Simulation summary

- A15 Zr3Sn (space group Pm-3n): PET-OMat-S (machine-learned potential) Hill-averaged shear modulus G_H 35.68 GPa, Hill-averaged Young's modulus 95.13 GPa, C11 160.4 GPa, C12 62.33 GPa, C44 28.78 GPa, ν_H 0.333
- Zr3PtNiAgAl3 (space group P-62m): MACE-MPA-0 (machine-learned potential) Hill-averaged shear modulus G_H 42.11 GPa, Hill-averaged Young's modulus 113.3 GPa, highest zone-center phonon frequency of the computed cell 324.0 cm⁻¹, ΔE relative to the P6̄ configuration 5.387 meV per atom, ν_H 0.345, longitudinal sound velocity v_l (polycrystalline) 4.883 km s⁻¹
- lanthanum gadolinium iridium selenide LaGd₅IrSe₂ (space group Amm2): MACE-MPA-0 (machine-learned potential) Hill-averaged shear modulus G_H 20.68 GPa, Hill-averaged Young's modulus 55.70 GPa, ν_H 0.347, longitudinal sound velocity v_l (polycrystalline) 3.144 km s⁻¹, v_t (polycrystal) 1.523 km s⁻¹, elastic Debye temperature θ_D 171.1 K
- thallium tin bromide Tl₂SnBr₆ (space group Fm3̄m): PBEsol Hill-averaged shear modulus G_H 10.88 GPa, Hill-averaged Young's modulus 28.00 GPa, C11 31.45 GPa, C12 17.07 GPa, C44 14.36 GPa
- Co₄P₄Se₃S (space group R3): PET-OMat-S (machine-learned potential) Hill-averaged shear modulus G_H 104.8 GPa, Hill-averaged Young's modulus 251.2 GPa, C11 264.3 GPa, C12 60.62 GPa, C13 83.86 GPa, C33 262.7 GPa
- Nb2Sn (space group I4/mmm): PET-MAD-S 1.6 (machine-learned potential) Hill-averaged shear modulus G_H 65.97 GPa, Hill-averaged Young's modulus 172.2 GPa, C11 203.5 GPa, C12 115.5 GPa, C13 113.3 GPa, C33 237.0 GPa
- CdGeCl6 (space group R-3), on the lattice of CdSnCl6: r2SCAN Hill-averaged shear modulus G_H 12.72 GPa, Hill-averaged Young's modulus 30.95 GPa, C11 30.42 GPa, C12 5.35 GPa, C13 12.65 GPa
- CaInSeS (space group R3m): SevenNet-0 (machine-learned potential) Hill-averaged shear modulus G_H 18.27 GPa, Hill-averaged Young's modulus 48.09 GPa, C11 69.15 GPa, C12 32.20 GPa, C13 31.82 GPa, C33 62.71 GPa
- tantalum niobium cobalt silicide TaNb₃Co₂Si₄ (space group Cm): PET-OMat-S (machine-learned potential) Hill-averaged shear modulus G_H 127.2 GPa, Hill-averaged Young's modulus 316.0 GPa, ν_H 0.242, longitudinal sound velocity v_l (polycrystalline) 6.824 km s⁻¹, v_t (polycrystal) 3.979 km s⁻¹, elastic Debye temperature θ_D 541.8 K
- MgHgZn2Te4 (space group R3m): MACE-MPA-0+D3(BJ) (machine-learned potential) Hill-averaged shear modulus G_H 15.07 GPa, Hill-averaged Young's modulus 40.75 GPa, C11 71.18 GPa, C12 36.01 GPa, C13 29.78 GPa, C33 79.24 GPa
- lanthanum indium tungsten oxide LaInWO₆ (space group P312): PET-OMat-S (machine-learned potential) Hill-averaged shear modulus G_H 44.58 GPa, Hill-averaged Young's modulus 119.2 GPa, C11 218.0 GPa, C12 122.5 GPa, C13 84.68 GPa, C33 133.4 GPa
- LiCo₂IO₆ (space group R3): PET-OMat-S (machine-learned potential) Hill-averaged shear modulus G_H 68.51 GPa, Hill-averaged Young's modulus 172.0 GPa, C11 229.6 GPa, C12 106.7 GPa, C13 66.50 GPa, C33 151.8 GPa
- Ga3Al2N4As (space group Cm): SevenNet-0 (machine-learned potential) Hill-averaged shear modulus G_H 51.34 GPa, Hill-averaged Young's modulus 135.0 GPa, ν_H 0.315, theoretical Vickers hardness (H_v, empirical model) 7.753 GPa, longitudinal sound velocity v_l (polycrystalline) 6.196 km s⁻¹, v_t (polycrystal) 3.222 km s⁻¹
- intermetallic Ru₂Cu₄Al₅In₃ (space group C2): PET-OMat-S (machine-learned potential) Hill-averaged shear modulus G_H 40.88 GPa, Hill-averaged Young's modulus 108.4 GPa, ν_H 0.326, longitudinal sound velocity v_l (polycrystalline) 4.862 km s⁻¹, v_t (polycrystal) 2.468 km s⁻¹, elastic Debye temperature θ_D 323.3 K
- barium aluminum tantalate (Ba₂AlTaO₆) (space group Fm3̄m): PBEsol Hill-averaged shear modulus G_H 105.1 GPa, Hill-averaged Young's modulus 262.9 GPa, ν_H 0.251, longitudinal sound velocity v_l (polycrystalline) 6.419 km s⁻¹, v_t (polycrystal) 3.700 km s⁻¹
- barium aluminum oxide Ba₂Al₂O₅ (space group P4/mmm), under 20 GPa: r2SCAN Hill-averaged shear modulus G_H 109.6 GPa, Hill-averaged Young's modulus 282.2 GPa, C11 325.6 GPa, C12 230.6 GPa, C13 132.8 GPa
- Mg8SeTe7 (space group Pmm2): MACE-MPA-0 (machine-learned potential) Hill-averaged shear modulus G_H 12.58 GPa, Hill-averaged Young's modulus 33.96 GPa, ν_H 0.350, longitudinal sound velocity v_l (polycrystalline) 3.868 km s⁻¹, v_t (polycrystal) 1.857 km s⁻¹, elastic Debye temperature θ_D 193.4 K
- strontium magnesium lead nitride SrMg₃PbN₄ (space group P1̄), 27% unlike-species pairs, P1 ordering: PET-MAD-S 1.6+D3(BJ) (machine-learned potential) Hill-averaged shear modulus G_H 52.94 GPa, Hill-averaged Young's modulus 133.7 GPa, highest zone-center phonon frequency of the computed cell 650.8 cm⁻¹, ν_H 0.263, longitudinal sound velocity v_l (polycrystalline) 5.513 km s⁻¹, v_t (polycrystal) 3.128 km s⁻¹
- cobalt palladium arsenide CoPdAs (space group F4̄3m): PET-OMat-S (machine-learned potential) Hill-averaged shear modulus G_H 26.47 GPa, Hill-averaged Young's modulus 74.58 GPa, ΔE relative to P4/nmm 201.4 meV per atom, ν_H 0.409
- intermetallic CoPtCu₂Al₄ (space group P4mm): PBEsol Hill-averaged shear modulus G_H 52.53 GPa, Hill-averaged Young's modulus 141.7 GPa, C11 204.1 GPa, C12 120.0 GPa, C13 147.7 GPa, C33 169.7 GPa
- H₄PbNCl₃ (space group R3): rev-vdW-DF2 Hill-averaged shear modulus G_H 5.79 GPa, Hill-averaged Young's modulus 16.22 GPa, C11 33.23 GPa, C12 25.27 GPa, C13 22.46 GPa
- MgCu₂SiTe₄ (space group I4̄2m): PET-OMat-S+D3(BJ) (machine-learned potential) Hill-averaged shear modulus G_H 18.47 GPa, Hill-averaged Young's modulus 49.74 GPa, C11 68.89 GPa, C12 46.79 GPa, C13 47.52 GPa, C33 65.02 GPa
- yttrium manganese cobalt silicide Y₂Mn₃CoSi₄ (space group P4̄m2): PET-OMat-S (machine-learned potential) Hill-averaged shear modulus G_H 72.03 GPa, Hill-averaged Young's modulus 181.2 GPa, C11 201.8 GPa, C12 94.31 GPa, C13 88.52 GPa, C33 178.8 GPa
- strontium hexaboride (SrB₆) (space group Pm3̄m), at the lattice parameters of CaB₆: PBEsol Hill-averaged shear modulus G_H 119.2 GPa, Hill-averaged Young's modulus 290.5 GPa, C11 466.6 GPa, C12 24.64 GPa, C44 76.81 GPa, ν_H 0.218